Q: What does PBEsol give for a (310) slab of Y4GaZrS4 (I4/m, #87)?
A: The γ_surf is 0.75 J/m².

Task: estimate the PBEsol result for a (0001) slab of Ba6AgS5 (P-3m1, #164).
Answer: γ_surf 0.59 J/m²

Q: What does r²SCAN+U give for a (10-17) slab of MoBO3 (R-3c, #167)?
A: The γ_surf is 1.47 J/m².

Task: estimate the r²SCAN result for a (212) slab of Ti4Re2OsPd (P4/mmm, #123).
Answer: γ_surf 2.96 J/m²

Task: estimate the r²SCAN result for the (001) surface of MoGeSi (P4/nmm).
Answer: γ_surf 1.52 J/m²

Q: What does r²SCAN give for a (211) slab of Y2AgGa (Fm-3m, #225)?
A: The γ_surf is 1.25 J/m².

Q: What does r²SCAN+rVV10 give for a (10-11) slab of ordered Hf0.5Ti1.5S3 (R-3, #148)?
A: The γ_surf is 0.99 J/m².

Q: What does r²SCAN give for a (110) slab of BeZnAl2As2Te2 (P-421m, #113)?
A: The γ_surf is 0.60 J/m².

Q: What does r²SCAN+rVV10 give for a (11-1) slab of Ba8Ga3 (C2/m, #12)?
A: The γ_surf is 0.49 J/m².

Q: What does r²SCAN give for a (112) slab of CuAl2-type dimolybdenum boride?
A: The γ_surf is 3.25 J/m².

Q: What does r²SCAN give for a (001) slab of AgNb2Se4 (Cmce, #64)?
A: The γ_surf is 0.39 J/m².

Q: What does r²SCAN+rVV10 give for the (110) surface of In2SiTe (I-42d)?
A: The γ_surf is 0.64 J/m².

Q: What does r²SCAN+rVV10 give for the (111) surface of MgNi3B (Pm-3m)?
A: The γ_surf is 2.16 J/m².

Task: estimate the r²SCAN+D4 result for a (01-18) slab of CuBi2Sb2 (R-3m, #166).
Answer: γ_surf 0.40 J/m²

Q: What does r²SCAN give for a (21-31) slab of ErCo3Si2 (P63/mmc, #194) (spin-restricted)?
A: The γ_surf is 2.49 J/m².

Q: What does r²SCAN give for a (101) slab of Pt2CuB (Pnma, #62)?
A: The γ_surf is 1.49 J/m².